First-principles data

Formula & Symmetry & Case & Functional & Energy of cleavage [J m⁻²] \\
\hline
SrMg2I6 & C2/m & sheet, 1 layer & r2SCAN+D3(BJ) & 0.16 \\
InGa$_2$Te$_3$ & #8 & freestanding sheet, 1L & PET-OMat-S+D3(BJ) (machine-learned potential) & 0.30 \\
InSbSTe$_2$ & #6 & freestanding sheet, number of layers: 2 & r2SCAN+D3(BJ) & 0.34 \\
VMoNbS$_6$ & #8 & freestanding sheet, number of layers: 2 & rVV10 & 0.51 \\